Compound, Symmetry, Case, Method, Remark, Result
hexagonal Ni3N, P6_322, -, DFT (PBEsol), -, average DOS within approximately ±0.2 eV of the Fermi level 0.598 states/eV per atom
rhombohedral Cu2Pt3Rh2, R3m, at a pressure of 8 GPa, DFT (PBEsol), -, average DOS within approximately ±0.2 eV of the Fermi level 1.207 states/eV per atom
tetragonal AlGaInP3, I4mm, at the lattice parameters of InGaAlAs3, DFT (PBEsol), -, average DOS within approximately ±0.2 eV of the Fermi level 0.343 states/eV per atom
tetragonal Ga4Zn2ZrHf, I4/mmm, under biaxial strain of +1% in the (110) plane, vdW-DF-cx, -, average DOS within approximately ±0.2 eV of the Fermi level 0.267 states/eV per atom
monoclinic ordered Pd2In0.5Ga2.5, Cm, shear strain of +4.5% between the [010] and [100] directions, vdW-DF, -, average DOS within approximately ±0.2 eV of the Fermi level 0.286 states/eV per atom
tetragonal Bi4Au4Sr, I4/m, -, r2SCAN meta-GGA, -, average DOS within approximately ±0.2 eV of the Fermi level 0.337 states/eV per atom; shear modulus (VRH average) 10.87 GPa; polycrystalline Young's modulus (Hill) 30.23 GPa; elastic constant C11 56.94 GPa; elastic constant C12 30.16 GPa; elastic constant C13 42.70 GPa
tetragonal Ga2Co2ZrHfMg2, P-4m2, at the lattice parameters of Mg2HfZrRh2Ga2, r2SCAN meta-GGA, -, average DOS within approximately ±0.2 eV of the Fermi level 0.390 states/eV per atom; spin polarization near the Fermi level -22.27 %; largest local magnetic moment (spin contribution) 1.679 μB
MnP-type NiSi, -, -, DFT-LDA, -, average DOS within approximately ±0.2 eV of the Fermi level 0.278 states/eV per atom
tetragonal Ni3CoY2Si4, P-4m2, under biaxial strain of +0.5% in the (100) plane, r2SCAN meta-GGA, -, average DOS within approximately ±0.2 eV of the Fermi level 0.394 states/eV per atom; spin polarization near the Fermi level 13.40 %; largest local magnetic moment (spin contribution) 0.842 μB
tetragonal ScHf2Mg2, I4/mmm, -, r2SCAN meta-GGA, doubtful, average DOS within approximately ±0.2 eV of the Fermi level 0.872 states/eV per atom
Hf2CrMn, Fm-3m, "-3% uniaxial strain along [111], other dimensions held", r2SCAN+SOC, -, average DOS within approximately ±0.2 eV of the Fermi level 0.674 states/eV per atom; largest local magnetic moment (spin contribution) 2.579 μB; largest orbital moment magnitude on any atom 0.088 μB
tetragonal Cr2ScGe2, I4/mmm, under biaxial strain of -1.5% in the (001) plane, SOGGA, -, average DOS within approximately ±0.2 eV of the Fermi level 0.544 states/eV per atom; largest local magnetic moment (spin contribution) 1.810 μB; E(ε) − E(0) 4.524 meV atom⁻¹; average in-plane stress (tensile positive) -2.767 GPa
hexagonal Sn2Rh3Ba, P6/mmm, -, HSE06 hybrid DFT, -, average DOS within approximately ±0.2 eV of the Fermi level 0.244 states/eV per atom
V2Pd3, I4/mmm, -, r2SCAN meta-GGA, -, average DOS within approximately ±0.2 eV of the Fermi level 0.970 states/eV per atom
hexagonal MoVP2, P6_3/mmc, at the lattice parameters of MnMoP2, AM05+SOC, -, average DOS within approximately ±0.2 eV of the Fermi level 0.598 states/eV per atom
tetragonal Ru8Co, I4/mmm, at the lattice parameters of CoNi8, DFT (PBEsol), -, average DOS within approximately ±0.2 eV of the Fermi level 0.789 states/eV per atom